DFT-r2SCAN gives triclinic Cu3 Ge4 Na2 O12 (P-1) a rms displacement at 298 K (Ge, a) of 0.075 Å, a rms displacement at 298 K (Ge, b) of 0.086 Å, a rms displacement at 298 K (Ge, c) of 0.079 Å, a rms displacement at 298 K (O, a) of 0.100 Å, a rms displacement at 298 K (O, b) of 0.110 Å and a rms displacement at 298 K (O, c) of 0.103 Å.